| Compound | Space group | Functional | Remark | Bulk over shear modulus | Longitudinal sound speed [km/s] | Transverse sound speed [km/s] | Mean sound speed [km/s] | Debye temperature [K] | Minimum lattice thermal conductivity [W/(m K)] |
|---|---|---|---|---|---|---|---|---|---|
| Ca2InPt3Zn4 | P-4m2, #115 | r²SCAN | metallic, and in good metals electrons carry most of the heat | 3.65 | 3.76 | 1.68 | 1.90 | 212 | 0.56 |
| Mg2SiSrZn | I4mm, #107 | r²SCAN | metallic, and in good metals electrons carry most of the heat | 1.24 | 5.53 | 3.45 | 3.80 | 397 | 0.85 |
| CdHg2STe2 | Cmc21, #36 | r2SCAN+rVV10 | - | 3.54 | 3.06 | 1.38 | 1.56 | 148 | 0.33 |
| C14H11ClF3N | P-1, #2 | r2SCAN+rVV10 | - | 2.43 | 3.63 | 1.87 | 2.10 | 289 | 0.88 |
| Al4CaH2O12Si2 | Cc, #9 | r²SCAN | - | 1.75 | 7.99 | 4.55 | 5.06 | 693 | 2.0 |
| CaCuIn | P-62m, #189 | r²SCAN | metallic, and in good metals electrons carry most of the heat | 1.97 | 4.13 | 2.27 | 2.53 | 269 | 0.61 |
| LaCu4Al | Cmmm | r²SCAN | metallic, and in good metals electrons carry most of the heat | 2.37 | 4.75 | 2.47 | 2.76 | 325 | 0.84 |
| beta-B4NiO7 | - | r2SCAN+U | - | 1.59 | 10.5 | 6.11 | 6.78 | 1033 | 3.3 |
| Cr4MgS8 | R-3m, #166 | r²SCAN | metallic, and in good metals electrons carry most of the heat | 1.77 | 5.57 | 3.16 | 3.52 | 397 | 0.95 |
| Nd3Si2O8Cl | C2/c | r²SCAN | - | 2.23 | 5.85 | 3.10 | 3.47 | 427 | 1.2 |
| HfMnTi2 | Immm, #71 | r²SCAN | metallic, and in good metals electrons carry most of the heat | 1.91 | 5.36 | 2.98 | 3.31 | 388 | 0.97 |
| C2La2W | P42/mnm, #136 | r²SCAN | metallic, and in good metals electrons carry most of the heat | 1.93 | 4.82 | 2.67 | 2.97 | 337 | 0.82 |
| Ba2InGa7 | P-4m2 | r²SCAN | metallic, and in good metals electrons carry most of the heat | 1.57 | 3.91 | 2.30 | 2.55 | 266 | 0.58 |
| Ba2ZrTiO6 | Fm-3m | r²SCAN | - | 1.60 | 7.16 | 4.18 | 4.64 | 576 | 1.5 |
| AuIrMg2 | I4/mmm, #139 | r²SCAN | metallic, and in good metals electrons carry most of the heat | 2.17 | 4.24 | 2.27 | 2.53 | 300 | 0.78 |
| C18H30O2 | P-1, #2 | r2SCAN+rVV10 | - | 1.92 | 4.09 | 2.27 | 2.52 | 379 | 1.2 |